Calculated properties

compound  system  functional  remark  result
bare wurtzite ZnO(10-10)  ordered monolayer of the alcohol C18H38O (R-OH → RO* + H*, R = octadecyl, H* on a surface anion), 2.98 molecules per nm², 1 per cell  optB88-vdW on rev-vdW-DF2 geometries  not checked against measurements  reaction energy per molecule (from the uncoated surface and the gas, negative if favourable) -3.46 eV
uncoated rutile-phase TiO2(110)  ordered monolayer of the sulfonic acid C8H18O3S (R-SO3H → RSO3* + H*, R = octyl, H* on a surface anion), 2.61 molecules per nm², 1 per cell  BEEF-vdW on rev-vdW-DF2 geometries  not checked against measurements; sensitive to the slab's thickness  reaction energy per molecule (from the uncoated surface and the gas, negative if favourable) -2.20 eV
unmodified GaN (10-10) surface  ordered monolayer of the carboxylic acid C11H5F17O2 (R-COOH → RCOO* + H*, R = 1H,1H,2H,2H-perfluorodecyl, H* on a surface anion), 2.03 molecules per nm², 1 per cell  r2SCAN+rVV10 on rev-vdW-DF2 geometries  not checked against measurements  reaction energy per molecule (from the uncoated surface and the gas, negative if favourable) -4.56 eV
clean Ag(111)  ordered monolayer of the phosphonic acid C12H27O3P (R-PO(OH)2 → RPO3* + H2, R = dodecyl), 3.97 molecules per nm², 2 per cell  optB88-vdW on rev-vdW-DF2 geometries  not checked against measurements  reaction energy per molecule (from the uncoated surface and the gas, negative if favourable) -1.19 eV
uncovered β-Ga2O3 (010) surface  ordered monolayer of the sulfonic acid C12H26O3S (R-SO3H → RSO3* + H*, R = dodecyl, H* on a surface anion), 1.46 molecules per nm², 1 per cell  r2SCAN+rVV10 on rev-vdW-DF2 geometries  not checked against measurements; the uncoated surface has a lower, rebuilt form  reaction energy per molecule (from the uncoated surface and the gas, negative if favourable) -4.61 eV
clean Ni(111)  ordered monolayer of the alkyne C20H38 (R-C≡CH → RCC* + ½ H2, R = octadecyl), 5.5 molecules per nm², 2 per cell  rev-vdW-DF2  not checked against measurements  reaction energy per molecule (from the uncoated surface and the gas, negative if favourable) -3.29 eV; reaction energy per area (from the uncoated surface and the gas, negative if favourable) -18.1 eV/nm²; work function of the uncoated surface 5.36 eV
bare Al(111)  ordered monolayer of the carboxylic acid C3H6O2 (R-COOH → RCOO* + ½ H2, R = ethyl), 4.84 molecules per nm², 1 per cell  r2SCAN+rVV10 on rev-vdW-DF2 geometries  not checked against measurements; a thicker slab binds a little more weakly  reaction energy per molecule (from the uncoated surface and the gas, negative if favourable) -1.98 eV
clean Pt(111)  ordered monolayer of the phosphonic acid C12H27O3P (R-PO(OH)2 → RPO3H* + ½ H2, R = dodecyl), 4.28 molecules per nm², 2 per cell  rev-vdW-DF2  not checked against measurements  reaction energy per molecule (from the uncoated surface and the gas, negative if favourable) -1.69 eV; reaction energy per area (from the uncoated surface and the gas, negative if favourable) -7.3 eV/nm²; work function of the uncoated surface 5.99 eV
unmodified TiN (100) surface  ordered monolayer of the carboxylic acid C13H23F3O2 (R-COOH → RCOO* + ½ H2, R = 12,12,12-trifluorododecyl), 3.2 molecules per nm², 2 per cell  BEEF-vdW on rev-vdW-DF2 geometries  not checked against measurements  reaction energy per molecule (from the uncoated surface and the gas, negative if favourable) -2.84 eV; work function of the uncoated surface 3.14 eV
unmodified NiAl (110) surface  ordered monolayer of the carboxylic acid C7HF5O2 (R-COOH → RCOO* + ½ H2, R = pentafluorophenyl), 4.33 molecules per nm², 2 per cell  BEEF-vdW on rev-vdW-DF2 geometries  not checked against measurements  reaction energy per molecule (from the uncoated surface and the gas, negative if favourable) -1.73 eV; work function of the uncoated surface 4.89 eV
clean Rh(111)  ordered monolayer of the carboxylic acid C7HF5O2 (R-COOH → RCOO* + ½ H2, R = pentafluorophenyl), 2.68 molecules per nm², 1 per cell  rev-vdW-DF2  not checked against measurements  reaction energy per molecule (from the uncoated surface and the gas, negative if favourable) -1.20 eV; reaction energy per area (from the uncoated surface and the gas, negative if favourable) -3.2 eV/nm²; work function of the uncoated surface 5.45 eV
bare CoSi2(111), ending in a Si-Co-Si trilayer  ordered monolayer of the carboxylic acid C19H38O2 (R-COOH → RCOO* + ½ H2, R = octadecyl), 5.47 molecules per nm², 2 per cell  optB88-vdW on rev-vdW-DF2 geometries  not checked against measurements  reaction energy per molecule (from the uncoated surface and the gas, negative if favourable) -1.95 eV